{"formula": "Al2GaO6V", "sg": "R3", "xc": "r²SCAN+U", "incompressibility [GPa]": 239}
{"formula": "CHA-type O2Si", "experiment": "O2Si (amorphous): bulk modulus = 38 GPa (293 K)", "xc": "r2SCAN", "incompressibility [GPa]": 68}
{"formula": "MgOSc3", "sg": "Cm", "xc": "r2SCAN", "incompressibility [GPa]": 75}
{"formula": "AuBi3O6", "sg": "P2/m", "xc": "r2SCAN", "incompressibility [GPa]": 89}
{"formula": "IrO4Ru", "sg": "I41md", "xc": "r2SCAN", "incompressibility [GPa]": 282}
{"formula": "AlY8", "sg": "I4/mmm", "xc": "r2SCAN", "incompressibility [GPa]": 40}
{"formula": "CoMn4V5", "sg": "P4/mmm", "xc": "r2SCAN", "incompressibility [GPa]": 107}
{"formula": "Rh2Ti2Zn3", "sg": "C2/m", "xc": "r2SCAN", "incompressibility [GPa]": 132}
{"formula": "PdSiZr", "sg": "Pnma", "xc": "r2SCAN", "incompressibility [GPa]": 172}
{"formula": "6H-SeZn", "experiment": "SeZn (F-43m): bulk modulus = 64.57 GPa", "xc": "r2SCAN", "incompressibility [GPa]": 65}
{"formula": "Ca3Cu2Ni7", "sg": "R-3m", "xc": "r2SCAN", "incompressibility [GPa]": 112}
{"formula": "K4UO5", "sg": "P-1", "xc": "r2SCAN", "incompressibility [GPa]": 44}